First-principles data

1. Ca3Cu2Ga9 in C2/m, neutral Ga vacancy (6-fold site), 28-atom cell: DFT-HSE06 density of states N(E) averaged over approximately E_F ± 0.4 eV 0.232 states/eV per atom
2. Ca5LaAg4Ga2 in P4/mmm, middle pair: DFT (LDA) (remark: doubtful: it includes the strain energy of another functional's geometry) pair association energy (negative favors association) 0.018 eV
3. V3W2Al in P4/mmm, No. 123, (110) face, 8.8-Å-thick slab: DFT-r2SCAN surface energy per unit area 2.74 J/m2
4. Nb10MoWSn4 in I-42m, No. 121: DFT-r2SCAN density of states N(E) averaged over approximately E_F ± 0.4 eV 0.932 states/eV per atom, mixing energy relative to Nb5MoSn2 and Nb5WSn2 in the P-4m2 structure -0.158 meV atom⁻¹
5. ZrPt2Se4Te2 in Cm, sheet, 1 layer: r2SCAN+D3(BJ) formation energy from the elements -0.61 eV per atom
6. Ca2CdI6 in P-31m, No. 162, nanosheet, 2L: r2SCAN+D3(BJ) VBM depth below vacuum 6.97 eV
7. fcc neptunium dihydride, (111) face, 11.8-Å-thick slab: PBEsol+SOC (remark: not the ground state; doubtful: differences from other cells or methods may come from unequal k-meshes, smearings or other settings) surface energy per unit area 1.18 J/m2
8. Li2OsCl6 in R-3, No. 148: r2SCAN+D3(BJ) (remark: doubtful: the run may have ended in a false, metastable or unconverged electronic or spin state) density of states N(E) averaged over approximately E_F ± 0.4 eV 0.347 states/eV per atom
9. Ba2HfSe4 in I4/mmm, No. 139: DFT (LDA) computed band gap E_g 0.38 eV
10. Cr4AgZnTe5Se3 in Cm, No. 8: HISS magnetic moment per atom 0.81 Bohr magnetons per atom
11. Cr3CN in Cmcm, (110) surface, 7.9 Å film: HISS density of states N(E) averaged over approximately E_F ± 0.2 eV 0.338 states/eV per atom
12. Ni6CuAl5 in Immm, No. 71: HISS density of states N(E) averaged over approximately E_F ± 0.4 eV 0.317 states/eV per atom
13. Zr4S7Se in Cm, No. 8, nanosheet, 2L: GW (G₀W₀@PBEsol) computed band gap E_g 1.96 eV
14. Zr7TaC4N4 in Pm, No. 6, Mo dopant on a Zr site (site 3 of 7), 1 out of 21: HSEsol density of states N(E) averaged over approximately E_F ± 0.4 eV 0.231 states/eV per atom
15. VPdS2 in P-6m2, No. 187: DFT-r2SCAN length of lattice vector a 3.131 Å, unit-cell parameter c 7.508 Å, calculated density 5.772 g cm⁻³, average nearest-neighbour interatomic distance 2.300 Å, shortest nearest-neighbor distance 2.292 Å
16. FeNi4 in R-3m, Cu substituting for Ni (next to 3 Fe and 9 Ni), 1 in 28: DFT-PBEsol density of states N(E) averaged over approximately E_F ± 0.4 eV 1.308 states/eV per atom, spin polarization ratio near the Fermi energy -50.40 %, M_tot per cell 33.72 μB, max. atomic spin moment m_s 2.435 μB